{"formula": "cubic LiScNiSn intermetallic", "sg": "F-43m", "xc": "PBEsol", "remark": "without LO-TO splitting", "highest phonon wavenumber at q = 0 (without LO–TO splitting) [cm⁻¹]": 413}
{"formula": "trigonal zirconium titanium tin sulfide (ZrTiSnS6)", "sg": "P3m1", "case": "+2% axial strain along [11-20] at fixed cross-section", "xc": "HSE06+D3(BJ)", "remark": "without LO-TO splitting", "highest phonon wavenumber at q = 0 (without LO–TO splitting) [cm⁻¹]": 386}
{"formula": "chalcopyrite CuBSe2", "case": "ε_biax = +1.5% in the (001) plane, all other strains zero", "xc": "r2SCAN+D3(BJ)", "remark": "without LO-TO splitting", "highest phonon wavenumber at q = 0 (without LO–TO splitting) [cm⁻¹]": 569}
{"formula": "tetragonal tantalum titanium silicide (TaTiSi)", "sg": "I4/mmm", "xc": "PET-OMat-S (machine-learned potential)", "remark": "without LO-TO splitting", "highest phonon wavenumber at q = 0 (without LO–TO splitting) [cm⁻¹]": 395}
{"formula": "tetragonal Sc3Ti3Ru2Al4 intermetallic", "sg": "I4/mmm", "case": "+6.75% shear deformation between [100] and [001]", "xc": "r2SCAN", "remark": "without LO-TO splitting", "highest phonon wavenumber at q = 0 (without LO–TO splitting) [cm⁻¹]": 372}
{"formula": "Ta3CrRu4", "sg": "Im-3m", "xc": "PET-OMat-S (machine-learned potential)", "remark": "without LO-TO splitting", "highest phonon wavenumber at q = 0 (without LO–TO splitting) [cm⁻¹]": 228}
{"formula": "tetragonal TiNbVBi intermetallic", "sg": "I4/mmm", "case": "(100)-plane biaxial strain: -1%", "xc": "r2SCAN", "remark": "without LO-TO splitting", "highest phonon wavenumber at q = 0 (without LO–TO splitting) [cm⁻¹]": 262}
{"formula": "orthorhombic MgBe3S2Te2", "sg": "Amm2", "xc": "r2SCAN", "remark": "without LO-TO splitting", "highest phonon wavenumber at q = 0 (without LO–TO splitting) [cm⁻¹]": 547}